DFT results

Calculations on ZnKSH [R-3m] with PBEsol yield a hole effective mass (harmonic mean over directions) of 0.699 m_0, an isotropic shear modulus μ (Hill approximation) of 22.80 GPa, a Young's modulus E in the Hill approximation of 57.16 GPa, an elastic constant C11 of 75.17 GPa and an elastic constant C12 of 31.49 GPa.
With WC, we obtain for IrNaRb2Cl6 [Fm-3m] a hole effective mass (harmonic mean over directions) of 2.269 m_0.
With r2SCAN, we obtain for Zr2HfO6 [Cm] (remark: doubtful) a hole effective mass (harmonic mean over directions) of 1.961 m_0.
With LDA (VWN)+SOC, we obtain for CaLiAs [P-6m2] (remark: doubtful: the gap is so narrow that the bands may be inverted) a hole effective mass (harmonic mean over directions) of 0.447 m_0.
Calculations on Mg3Cd5S5Te3 [P3m1] with r2SCAN yield a hole effective mass (harmonic mean over directions) of 0.363 m_0.
With HSE06, we obtain for ZnCd2CaO4 [Imma] (remark: doubtful) a hole effective mass (harmonic mean over directions) of 0.773 m_0.
With LDA, we obtain for LaRhTe [F-43m] a hole effective mass (harmonic mean over directions) of 0.211 m_0, an isotropic shear modulus μ (Hill approximation) of 36.22 GPa, a Young's modulus E in the Hill approximation of 97.46 GPa, an elastic constant C11 of 185.7 GPa and an elastic constant C12 of 64.73 GPa.
Calculations on AlSbSiS [P3m1] with PBEsol+D3 (remark: doubtful) yield a hole effective mass (harmonic mean over directions) of 0.210 m_0.
Calculations on Ga2AlLi3O6 [P-31m] with r2SCAN yield a hole effective mass (harmonic mean over directions) of 1.217 m_0.
Calculations on ordered CuGa0.5Al0.5Te2 [I-4] with r2SCAN yield a hole effective mass (harmonic mean over directions) of 0.247 m_0.
With LDA, we obtain for half-Heusler IrTiSb [F-43m] a hole effective mass (harmonic mean over directions) of 0.580 m_0.
Calculations on GaAl4NPAs3 [Cm] with HSE06 yield a hole effective mass (harmonic mean over directions) of 0.424 m_0 and a mixing enthalpy with respect to Cm Ga5NPAs3 and Cm Al5NPAs3 of 22.05 meV per atom.
With HLE17, we obtain for ordered Al2S2Te0.5Se0.5 [Cm] (remark: doubtful) a hole effective mass (harmonic mean over directions) of 0.472 m_0.
Calculations on CuAuRb2Se2 [C2/m] with PBEsol yield a hole effective mass (harmonic mean over directions) of 0.381 m_0, an isotropic shear modulus μ (Hill approximation) of 6.87 GPa, a Young's modulus E in the Hill approximation of 18.11 GPa, an isotropic Poisson ratio (VRH) of 0.318 and an aggregate compressional wave velocity VP of 2.297 km s⁻¹.
With LDA, we obtain for NaRbSe [P4/nmm] a hole effective mass (harmonic mean over directions) of 1.017 m_0.
Calculations on ordered In0.8Al0.2Sb0.6P0.4 [Cm] with r2SCAN+D3(BJ) yield a hole effective mass (harmonic mean over directions) of 0.113 m_0 and a mixing enthalpy with respect to Imm2 In4AlSb5 and Imm2 In4AlP5 of 35.26 meV per atom.